## SiMe2(OMe)2 adsorbed on α-cristobalite SiO2(101) with 4.9 single silanols per nm², undissociated, 0.61 molecules/nm²
ωB97M-V//r2SCAN+rVV10 results
remark: the same calculation in r2SCAN+rVV10 missed its lab check
adsorption energy, negative when adsorption is favourable: -1.06 eV